First-principles data

amorphous mixed oxide of indium, gallium and zinc in the atomic proportions 2:1:1, O atom (bonded to 3 In and 1 Ga at 2.02 to 2.31 Å), pristine, quenched model 1 by LAK on r2SCAN geometries (remark: such values missed their lab check; a learned potential made the glass) -> NQCC C_Q for ¹⁷O 2.60 MHz
amorphous In-Ga oxide (In:Ga = 3:1), O atom (bonded to 3 In and 1 Ga; to 2 In and 1 Ga without the defect; 3.61 Å from the defect) at interstitial H (charge -1; as H on metal; nearest metals In at 1.7 Å, Ga at 2.3 Å, In at 3.0 Å, Ga at 3.2 Å and Ga at 3.2 Å) by HSE06 on r2SCAN geometries (remark: such values missed their lab check; a learned potential made the glass; the structure isn't a minimum in HSE06; usually not the lowest form at this charge; includes a lasting rearrangement of the glass) -> NQCC C_Q for ¹⁷O -3.17 MHz
amorphous In-Zn-O with In:Zn = 5:1, O atom (bonded to 2 In and 2 Zn at 1.98 to 2.17 Å), pristine, quenched model 1 by LAK on r2SCAN geometries (remark: such values missed their lab check; a learned potential made the glass) -> NQCC C_Q for ¹⁷O -2.07 MHz
amorphous In-Ga-Zn oxide (In:Ga:Zn = 1:3:6), O atom (bonded to 2 Ga and 1 Zn; 3.29 Å from the defect) at interstitial H (charge +1; as a hydroxyl; nearest metals Ga at 2.4 Å, Zn at 2.6 Å, Zn at 2.7 Å, Zn at 2.8 Å and Ga at 3.2 Å) by r²SCAN (remark: such values missed their lab check; a learned potential made the glass) -> NQCC C_Q for ¹⁷O 4.91 MHz, electric field gradient asymmetry parameter 0.74